Simulation summary

| compound | space group | theory | remark | magnetic moment [Bohr magnetons per atom] |
|---|---|---|---|---|
| Y3RuI3 | P21/m | r2SCAN+rVV10 | - | 0.0 |
| orthorhombic EuAg2SiSe4 | I222, orthorhombic | r2SCAN+rVV10 | the magnetic order is undecided | 0.0 |
| Sr3CdTa8O24 | Pm | HSE06 | - | 0.0 |
| beta-zirconium nitride bromide | - | r2SCAN+rVV10 | - | 0.0 |
| orthorhombic Mg2BN2F | Imm2, orthorhombic | r2SCAN | - | 0.0 |
| cubic MnLu2Se4 | Fd-3m, cubic | r2SCAN+rVV10 | - | 0.0 |
| ZrFe4Zn4Al4 | I4/mmm | r2SCAN | - | 0.7 |
| beta-zirconium nitride iodide | - | r2SCAN+rVV10 | - | 0.0 |